Calculations on Mn2RuC6As6 (P-31m, #162) with HISS yield a net magnetic moment μ of 0.7 μ_B/atom.

With HSE06, we obtain for CsNaTeBr4Cl2 (C2, #5) a lowest zone-centre optic mode frequency (negative when imaginary) of 17.33 1/cm.

With PBEsol, we obtain for In6N2P3As (P3m1, #156) an elastic stiffness coefficient c44 of 27.39 GPa, a Poisson's ratio (Voigt–Reuss–Hill average) of 0.322, a HV (empirical estimate) of 4.526 GPa, a speed of sound (longitudinal, polycrystalline) of 4.558 km/s, an aggregate shear-wave velocity VS of 2.334 km/s and an elastic-constant Debye temperature TD of 276.8 K.

Calculations on ScYAlN3 (P-3m1, #164) with r2SCAN+SOC yield a V/N of 11 Å³/atom.